With r2SCAN, we obtain for a W substitutional (W<sub>Ge</sub>) in Ge (germanium) (net magnetization 2 μB (q = 0), 1 μB (q = -1)) (remark: the spin is unsure; one charge would lose its carrier to a band) a mass-weighted displacement ΔQ between the charge states (0/-1) of 1.11 amu^½ Å and a largest displacement of an atom between the charge states (0/-1) of 0.04 Å.
With harmonic transition-state theory on RPBE//rev-vdW-DF2, we obtain for the reaction TiCpCl3* → TiCpCl2* + Cl* on Si-terminated C54-TiSi2(111) precovered with 13.9 H per nm² (cell cross-section 1.36 nm^2) (remark: the surface itself rearranges; may include a further rebuilding of the surface; may be too fast, as any rise to the separated fragments isn't counted) a log10 of the reaction probability per collision from the gas (300 °C, if the layer doesn't block it) of -20.6.
Calculations on interstitial Co in zinc-blende InAs (F-43m) with DD-RSH-CAM (remark: this charge state isn't settled) yield a distance from the Co atom to its nearest neighbour, As (charge +2) of 2.58 Å.
With PBE0-D3(BJ)/SMD//B3LYP-D4, we obtain for the reaction in which H<sub>2</sub>O<sub>2</sub> oxidises the Ge–Ge bond of the germanium model fragment Ge(OH)F<sub>2</sub>-GeH<sub>3</sub> in an aqueous medium (microsolvated by 3 additional H2O, c(etchant) = 1 mol/L, oxidation in multiple steps) (remark: this method missed its lab check) a Gibbs energy of the reactant complex relative to the separated reactants (25 °C) of 23.6 kJ/mol, a Gibbs energy of the first transition state relative to the separated reactants (Ge-O forms, Ge-Ge breaks and 2 H transfers, 25 °C) of 68.0 kJ/mol, a Gibbs energy of the first intermediate relative to the separated reactants (with the bond broken and nothing in its place, 25 °C) of 42.6 kJ/mol, a Gibbs energy of the second intermediate relative to the separated reactants (with the bond broken and nothing in its place, 25 °C) of 37.9 kJ/mol, a Gibbs energy of the third transition state relative to the separated reactants (Ge-O forms, O-O breaks and 3 H transfers, 25 °C) of 107.1 kJ/mol and a Gibbs energy of the product complex relative to the separated reactants (25 °C) of -332.0 kJ/mol.